DFT results

At the r2SCAN ΔSCF on r2SCAN+rVV10 geometries level, a W atom (in Cl4W; bonded to 4 Cl, and to 4 Co of the surface) of the adsorbed product of the step WCl5 → WCl4* + Cl* on clean Co(0001) (surface concentration Γ = 1.19 nm⁻²) (remark: not checked against measurements; the program warned about the relaxation's electronic state; the product may have lower forms; about the mean of a spin-split line; less sure for a transition metal in a compound) shows an initial-state part of the W 4f7/2 shift (relative to W bonded to 6 F in gaseous WF6, after adding the adsorbate-free surface's work function) of -4.26 eV.